Simulation summary

When Ag substituting for Mg in Mg2Sn2P3As [C2] (1 in 12) is calculated with optB88-vdW (remark: doubtful: it includes the strain energy of another functional's geometry), the energy of substitution is 2.30 eV.